First-principles data

bare Cu(100), ordered monolayer of the thiol C12H26S (R-SH → RS* + ½ H2, R = dodecyl), 5.26 molecules per nm², 2 per cell by rev-vdW-DF2 (remark: this kind of calculation missed its lab check; without the metal adatoms that real thiolates bind) -> adlayer thickness from the outermost atom of the uncoated surface to that of the adsorbates, disregarding hydrogen 15.3 Å